Computed values

RuMo3Si8 [Cmmm]
functional: PET-OMat-S (machine-learned potential)
bulk elastic modulus: 166 GPa

In₂AlSb₂As [P3m1]
functional: PET-OMat-S (machine-learned potential)
bulk elastic modulus: 44 GPa

SrHgPBr [Pmm2]
functional: revPBE+D3(BJ)
bulk elastic modulus: 25 GPa

Pd
functional: PBE
bulk elastic modulus: 168 GPa
observed: bulk modulus = 181 GPa (fcc, 298 K)

CoAuIn₂ [Cmmm]
functional: PET-OMat-S (machine-learned potential)
bulk elastic modulus: 86 GPa

HfNbO₄ [R3̄m]
functional: SevenNet-l3i5 (machine-learned potential)
bulk elastic modulus: 245 GPa

rock-salt NbC [Fm-3m]
functional: WC
bulk elastic modulus: 318 GPa
observed: bulk modulus = 296 GPa

Mg₂Pb [Fm3̄m]
functional: PET-OMat-S (machine-learned potential)
bulk elastic modulus: 32 GPa
observed: bulk modulus = 38.6 GPa (Voigt average from measured stiffnesses)